Simulation summary

We ran r2SCAN+rVV10 on atomic H adsorbed on Pt(111), with a quarter layer of O in fcc hollows (2×2) (coverage 0.94 per nm²) (remark: the program warned about an electronic state) and found that its shortest bond from adsorbate H to surface Pt is 1.55 Å.